DFT results

Formula  Space group  System  Functional  Remark  ⁶⁷Zn Fermi contact parameter a [MHz]  ⁶⁷Zn anisotropic hyperfine constant b (A∥ = a + 2b) [MHz]
wurtzite ZnO  P63mc  Cu on Zn's site next to Na on Zn's site, charge -1, spin 1/2, about Cs symmetry, nucleus: Zn with 4 O at 1.92 to 1.98 Å, 3.2 Å from the atom with the most spin, mean of 2 alike  PBEsol on HSE06 geometries  the isotropic part lacks core polarization  -4.92  -0.74